- cobalt bismuth tin oxide CoBi2SnO6 (R3, no. 146): GGA-PBEsol E_f -1.26 eV per atom
- Al3PAs2 (P3m1, no. 156), -2.4% isotropic strain within the (0001) plane: GGA-PBEsol strain energy 14.01 meV atom⁻¹, mean in-plane normal stress in the tension-positive convention -4.309 GPa
- Ce-Ga compound Ce3Ga (Pm-3m, no. 221), at a pressure of 1 GPa: GGA-PBE calculated band gap Eg 0.00 eV
- 3R-MoSe2: LDA volume per atom 19.5 Å^3/atom
- V3GeO8 (C2, no. 5): PBE+U magnetic moment per atom 0.25 μB per atom
- A-type Pr2O3: GGA-PBE a-axis lattice constant 3.834 Å, unit-cell parameter c 6.008 Å, theoretical density 7.161 g/cm^3, mean nearest-neighbor separation 2.377 Å, minimum first-shell coordination distance d_min of Pr 2.307 Å, maximum distance from Pr to its first-shell neighbors 2.655 Å; vs measured: a = 3.851, c = 5.996 Å (hexagonal La2O3 type), density 7.07 g/cm³ (hexagonal)
- TiWNi4 (F-43m): GGA-PBE electronic DOS in a window of about ±0.2 eV centered on the Fermi energy 1.321 states/eV per atom, near-EF spin polarization 5.82 %, largest atomic spin magnetic moment 0.483 μB
- LaSc2S4I (P4/mmm, no. 123): GGA-PBEsol elastic stiffness coefficient c13 34.10 GPa, elastic stiffness coefficient c33 71.69 GPa, elastic stiffness coefficient c44 5.98 GPa, VRH Poisson's ratio 0.377, longitudinal sound velocity vl (polycrystalline) 4.665 km s⁻¹, S-wave velocity of the polycrystalline material 2.072 km s⁻¹